Computed values

| Formula | Space group | Case | Method | Remark | Result |
|---|---|---|---|---|---|
| Bi3As5Te6 | Pm | - | PET-OMat-S+D3(BJ) (machine-learned potential) | - | enthalpy of formation -0.04 eV atom⁻¹ |
| Cd4Te2SSe | Cm | - | PET-OMat-S (machine-learned potential) | - | bulk modulus K 40 GPa |
| RhPt2 | I4_1/amd | (001) surface, 17.4 Å film | hybrid DFT (HSE06) | doubtful: it includes the strain energy of another functional's geometry | surface formation energy 2.41 J m⁻² |
| CsCd2BO3Cl2 | R32 | - | PBEsol+D3 | - | Debye characteristic temperature from elastic data 162.2 K |
| Ta3Nb3Ga2N2 | Cm | - | r2SCAN-L | - | near-Fermi-level density of states (DOS, window half-width ≈ 0.4 eV) 0.440 states/eV per atom; mixing energy relative to Ta3GaN and Nb3GaN in the Cmcm structure -6.606 meV per atom |
| Au3Sn2Ge2 | C2/m | (001) surface, 12.5 Å film | MGGAC | - | near-Fermi-level density of states (DOS, window half-width ≈ 0.2 eV) 0.412 states/eV per atom |